LAK on r2SCAN geometries gives an O atom (bonded to 1 In, 1 Ga and 1 Zn; 3.07 Å from the defect) at an O vacancy holding one H (charge -1; as H on metal; the missing O was bonded to 2 In and 2 Zn; nearest metals In at 1.5 Å, In at 2.1 Å, Zn at 2.5 Å, Zn at 2.6 Å and Ga at 3.9 Å) in amorphous InGaZnO4 of low density (5.24 g/cm³) (remark: such values missed their lab check; a learned potential made the glass; metals trap two of the electrons, and in HSE06 such forms are almost never as stable as charge +1) a C_Q(¹⁷O) of 4.84 MHz.